famatinite (Cu3SbS4); BEEF-vdW (remark: doubtful: the average over energy may be far from the value at the Fermi level itself, and can even change the other way); electronic DOS in a window of about ±0.4 eV centered on the Fermi energy: 0.290 states/eV per atom
La3CrAl3Ge2 [P-62m]; SevenNet-l3i5 (machine-learned potential); volume: 22 A^3/atom
Y5BSe4 [I4/m], Y-site In (next to 2 B and 4 Se), on 1 of 15 sublattice sites; r²SCAN+SOC; electronic DOS in a window of about ±0.4 eV centered on the Fermi energy: 0.376 states/eV per atom
Fe5Co3Pd2 [P4/mmm], (110) surface, thickness t = 7.7 Å; r2SCAN; magnetic moment per atom: 2.2 Bohr magnetons per atom
TaSn3S8 [P-3m1], S-site Se (site 4 of 4), on 1 of 24 sublattice sites; r²SCAN+D3(BJ); electronic DOS in a window of about ±0.4 eV centered on the Fermi energy: 0.176 states/eV per atom
LiNbO3-type zinc metatitanate [R3c], Zn-site Ta, on 1 of 8 sublattice sites; HSE06; calculated largest E_g near the Fermi energy: 3.069 eV; calculated HOMO-LUMO gap: 0.724 eV; net spin magnetic moment per cell: 3 Bohr magnetons; largest local magnetic moment (spin contribution): 0.733 Bohr magnetons [lab value: undoped ZnTiO3 (R-3): band gap 3.1 eV]
Tl5BiTe4 [C2/m]; PBEsol; formation energy per atom: -0.2 eV/atom
bismuth oxyselenide [C2/c], (100) surface, thickness t = 12.4 Å; BEEF-vdW (remark: doubtful: it includes the strain energy of another functional's geometry); specific surface energy: 0.2 J/m²
Fe4P2O11 [P-1]; HSE06 (remark: not the ground state); calculated bandgap: 2.3 eV
A15 Nb3Pt, Pt-site Rh, on 1 of 8 sublattice sites; HSE06; electronic DOS in a window of about ±0.4 eV centered on the Fermi energy: 0.838 states/eV per atom
Ba3PtAs4 [C2/m], Pt-site Au, on 1 of 5 sublattice sites; vdW-DF3-opt2; calculated HOMO-LUMO gap: 0.000 eV
Y3Co [Pnma], (001) surface, thickness t = 12.3 Å; HSE06; E_vac − E_F: 3.2 eV
LiRhZn [Pm]; HSE06; electronic DOS in a window of about ±0.4 eV centered on the Fermi energy: 0.288 states/eV per atom
Co4Ga3Sn [R-3m], neutral Co-on-Ga antisite (8-fold site), 32-atom cell, from the pure elements; PBEsol; formation energy E_f: 1.1 eV
InGa3P3As [R3m], (11-20) surface, thickness t = 9.9 Å; HISS; calculated bandgap: 1.7 eV
Nb3NiSe6 [P6322], Ni-site Ga, on 1 of 4 sublattice sites; r2SCAN (remark: not the ground state); electronic DOS in a window of about ±0.4 eV centered on the Fermi energy: 0.493 states/eV per atom; degree of spin polarisation around E_F: 6.85 %; net spin magnetic moment per cell: 4.562 Bohr magnetons; largest local magnetic moment (spin contribution): 1.139 Bohr magnetons
PbCuF4 [C2/m], (100) surface, 11.7 Å film; optPBE-vdW; magnetic moment per atom: 0.2 Bohr magnetons per atom
Ba2Sr4Bi3O2 [I4/mmm], (101) surface, thickness t = 14.9 Å; SCAN+rVV10; E_vac − E_F: 2.9 eV
TiV2Pt9 [P4/mmm], vanadium-site Sn, on 1 of 8 sublattice sites; r2SCAN; electronic DOS in a window of about ±0.4 eV centered on the Fermi energy: 0.677 states/eV per atom; degree of spin polarisation around E_F: 47.86 %; net spin magnetic moment per cell: 10.51 Bohr magnetons; largest local magnetic moment (spin contribution): 1.896 Bohr magnetons
Ba3Ca3As4P2 [R32]; HSE06; Debye temperature derived from elastic moduli: 269.5 K
HP-clinoenstatite magnesium metasilicate, Si-site Fe, 25% Fe substitution; LDA; net spin magnetic moment per cell: 4 Bohr magnetons; largest local magnetic moment (spin contribution): 2.961 Bohr magnetons
TlTaF6 [Fm-3m], (001) surface, 9.4 Å film; r2SCAN; calculated minimum direct band gap: 5.948 eV
Cu2Al2S2TeSe [Pm]; r2SCAN (remark: doubtful); electron effective mass: 0.23 m_e
Ag2HgSiOSe3 [Cm]; r2SCAN; calculated bandgap: 0.4 eV